First-principles data

Y4FeAu [C2/c] / r²SCAN / C46: -0.8 GPa
iron cobalt silicide FeCoSi2 [Cm, monoclinic] / r²SCAN (remark: metallic, and in good metals electrons carry most of the heat) / B/G ratio: 1.71 / longitudinal speed of sound: 7.90 km/s / transverse wave speed c_T: 4.53 km/s / average acoustic velocity: 5.03 km/s / Debye temperature T_D: 683 K / minimal lattice thermal conductivity (k_min): 2.0 W/(m K)
Fe3Co2Rh2 [R-3m] / r²SCAN / m(Co): 2.09 μB / m(Rh): 1.03 μB
Sr-Mg-Zn compound Sr4Mg3Zn [P4/mmm, tetragonal] / r²SCAN / interband ε_2 at 0.5 eV: 66 / interband ε_2 at 0.75 eV: 25 / interband ε_2 at 1 eV: 12 / interband ε_2 at 1.25 eV: 10 / interband ε_2 at 1.5 eV: 9.7 / interband ε_2 at 2 eV: 11
Tm2Te4O11 [C2/c, monoclinic] / r2SCAN shifted to the HSE06 gap / RI at 589 nm (46° from the c axis): 2.01 / refractive index n_b at 589 nm: 2.16 / refractive index at 589 nm in a direction 30° from the a axis: 2.27
Ba-Cu-Al compound Ba3Cu2Al9 [Immm, orthorhombic] / r²SCAN / DOS at E_F: 0.27 per eV per atom
SrYAu2Ga2 [P-3m1] / r²SCAN / spectral width of the indefinite-permittivity range: 0.00 eV / mean imaginary part of the interband dielectric function from 800 to 2500 nm: 16
lithium cadmium borate [P-1, triclinic] / r²SCAN / average QTAIM atomic volume of Li: 2.9 Å3 / average QTAIM atomic volume of Cd: 15.5 Å3 / average QTAIM atomic volume of B: 1.5 Å3 / average QTAIM atomic volume of O: 15.3 Å3
Hf3ZrCN3 [Pm-3m, cubic] / r²SCAN / C11: 575 GPa / C12: 117 GPa / C44: 160 GPa
Y-Rh-Au compound YRhAu2 [I-4m2, tetragonal] / r²SCAN / DOS at E_F: 0.36 per eV per atom
Sr-Ca-Pd compound SrCaPd [Pnma, orthorhombic] / r²SCAN / ΔE_f: -0.42 eV atom⁻¹
Sr2Pt3ZnAl4 [P-4m2] / r²SCAN / DOS at E_F: 0.52 per eV per atom